GGA-PBEsol run on HfIn2 (Cmmm, No. 65), (010) facet, film thickness 13.5 Å finished: DOS near EF (about ±0.2 eV) = 0.422 states/eV per atom
HSE run on Ga2PtZr2 (P4/mbm, No. 127), (100) facet, film thickness 6.5 Å finished: DOS near EF (about ±0.2 eV) = 0.593 states/eV per atom
HSE run on AsSn3Te2 (C2/m, No. 12), (001) facet, film thickness 6.6 Å finished: DOS near EF (about ±0.2 eV) = 0.309 states/eV per atom
OFR2 run on NiTi (Pnma, No. 62), (100) facet, film thickness 10.2 Å finished: DOS near EF (about ±0.2 eV) = 1.003 states/eV per atom
HISS run on Y4ScAu5 (P4/mmm), (110) surface, 9.9 Å film (remark: doubtful) finished: DOS near EF (about ±0.2 eV) = 0.750 states/eV per atom
GGA-PBEsol run on Au4Ni (I4/m, No. 87), (110) facet, film thickness 13.4 Å finished: DOS near EF (about ±0.2 eV) = 0.536 states/eV per atom
r2SCAN+SOC run on AuBa2Mg (R3m, No. 160), (11-20) facet, film thickness 9.5 Å finished: DOS near EF (about ±0.2 eV) = 0.894 states/eV per atom
HSE run on Ag3Al5 (Cm, No. 8), (010) facet, film thickness 4.4 Å finished: DOS near EF (about ±0.2 eV) = 0.282 states/eV per atom
MGGAC run on V3Mo2Ru (P4/mmm), (101) surface, 11.4 Å film finished: DOS near EF (about ±0.2 eV) = 0.727 states/eV per atom
r2SCAN+rVV10 run on Mn2Fe3Pt2Ni3 (P4mm), (110) surface, 3.7 Å film (remark: not the ground state) finished: DOS near EF (about ±0.2 eV) = 0.586 states/eV per atom, highest spin moment of any atom = 4.396 μ_B
r²SCAN run on MoS2Se2Ta (P2/m, No. 10), two-dimensional (2D) nanosheet, 3-layer finished: DOS near EF (about ±0.2 eV) = 0.475 states/eV per atom
HISS run on MgPdSr, (100)-oriented film, about 8 Å thick, with gold in place of the outermost palladium (remark: doubtful) finished: DOS near EF (about ±0.2 eV) = 0.426 states/eV per atom
SCAN+rVV10 run on AsNTi2 (R3m, No. 160), (11-20) facet, film thickness 9.4 Å finished: DOS near EF (about ±0.2 eV) = 0.435 states/eV per atom
r²SCAN run on Al3MnSi2Y3 (P-62m, No. 189), (10-10) facet, film thickness 11.8 Å (remark: not the ground state) finished: DOS near EF (about ±0.2 eV) = 0.399 states/eV per atom, DOS spin polarization near EF = -47.21 %, highest spin moment of any atom = 3.068 μ_B
r2SCAN+rVV10 run on TiCo3 (P63/mmc), (10-10) surface, 10.9 Å film (remark: doubtful) finished: DOS near EF (about ±0.2 eV) = 0.892 states/eV per atom, DOS spin polarization near EF = -59.74 %, highest spin moment of any atom = 1.793 μ_B
r²SCAN run on CaCu4Zn4 (I4/m, No. 87), (100) facet, film thickness 8.2 Å finished: DOS near EF (about ±0.2 eV) = 0.314 states/eV per atom
GGA-PBEsol run on IrO4Ti (Pmn2_1, No. 31), (100) facet, film thickness 9.2 Å finished: DOS near EF (about ±0.2 eV) = 0.487 states/eV per atom
HISS run on HfSi2Ta2Zr, (100)-oriented film, approximately 8 Å thick finished: DOS near EF (about ±0.2 eV) = 0.621 states/eV per atom
HSE12s run on FePt2Ni8, (100) film, about 12 Å thick (on the ordered crystal's own axes), with Pd for the outermost Pt finished: DOS near EF (about ±0.2 eV) = 0.197 states/eV per atom, DOS spin polarization near EF = 3.65 %, highest spin moment of any atom = 3.379 μ_B
r2SCAN+SOC run on Ge2IrPt (P2_1/m, No. 11), (010) facet, film thickness 5.5 Å (remark: doubtful) finished: DOS near EF (about ±0.2 eV) = 0.463 states/eV per atom
HSE run on Ti3Ir2NiGa3 (P-62m) finished: DOS near EF (about ±0.2 eV) = 0.100 states/eV per atom
WC run on AlIr2Zn (Fm-3m, No. 225), (110) facet, film thickness 6.3 Å (remark: doubtful) finished: DOS near EF (about ±0.2 eV) = 0.716 states/eV per atom
r2SCAN+rVV10 run on Nb2Co2In (P4/mbm), (100) surface, 14.0 Å film finished: DOS near EF (about ±0.2 eV) = 0.773 states/eV per atom
MS-B86bl run on Ti3TaGa2C2 (P3m1) finished: DOS near EF (about ±0.2 eV) = 0.365 states/eV per atom
HSE run on VPt3 (P63/mmc), (0001) surface, 4.5 Å film finished: DOS near EF (about ±0.2 eV) = 0.588 states/eV per atom, DOS spin polarization near EF = -7.50 %, highest spin moment of any atom = 1.993 μ_B
r2SCAN+SOC run on Ag2Au2BiSn (I4mm, No. 107), (100) facet, film thickness 8.3 Å finished: DOS near EF (about ±0.2 eV) = 0.407 states/eV per atom
LDA run on Co3MoW2 (Pmm2, No. 25), (110) facet, film thickness 6.4 Å finished: DOS near EF (about ±0.2 eV) = 1.310 states/eV per atom
GGA-PBEsol run on Au2CoZn5, (100)-oriented film, ≈8-Å-thick layer with the outermost Au substituted by Pt, indices in the ordered crystal's lattice basis finished: DOS near EF (about ±0.2 eV) = 0.464 states/eV per atom
rev-vdW-DF2 run on Pd2SnTi, (110)-oriented film, approximately 9 Å thick finished: DOS near EF (about ±0.2 eV) = 0.923 states/eV per atom
r2SCAN+SOC run on Ge2NpRh2 (I4/mmm, No. 139), (100) facet, film thickness 4.0 Å finished: DOS near EF (about ±0.2 eV) = 0.683 states/eV per atom, highest spin moment of any atom = 3.645 μ_B, maximum absolute site-resolved orbital moment m_orb = 1.675 μ_B
HSE run on Zr4FeGa (P4/mcc), (110) surface, 9.1 Å film finished: DOS near EF (about ±0.2 eV) = 0.585 states/eV per atom
r²SCAN run on tricopper silicide, (0001)-oriented film, approximately 8 Å thick finished: DOS near EF (about ±0.2 eV) = 0.258 states/eV per atom